First-principles data

Crystal & Space group & Case & Functional & Result \\
\hline
uranium oxytelluride (UOTe) & P4/nmm & nitrogen incorporated on the oxygen sublattice ($\mathrm{N_{O}}$), 1/8 substitution & rVV10+U & mean density of states in a window of roughly ±0.4 eV centred on E$_F$ 0.235 states/eV per atom; spin polarization near the Fermi level -2.02 %; total magnetization of the cell 16.2 μB; largest atomic spin magnetic moment 1.708 μB \\
Ti$_4$GaGe$_7$ & C2 & neutral titanium vacancy defect ($\mathrm{Vac_{Ti}}$) (next to 10 Ge), supercell of 48 atoms & DFT-r2SCAN & mean density of states in a window of roughly ±0.4 eV centred on E$_F$ 0.327 states/eV per atom \\
Al$_4$Zr$_2$C$_5$ & R$\bar{3}$m & manganese incorporated on the aluminum sublattice ($\mathrm{Mn_{Al}}$) (site 1 of 2), 1/12 substitution & DFT-r2SCAN & mean density of states in a window of roughly ±0.4 eV centred on E$_F$ 0.110 states/eV per atom; spin polarization near the Fermi level 33.10 %; total magnetization of the cell 2.146 μB; largest atomic spin magnetic moment 1.971 μB \\
MoCrP$_4$ & Cm & - & DFT-PBEsol & mean density of states in a window of roughly ±0.4 eV centred on E$_F$ 0.309 states/eV per atom \\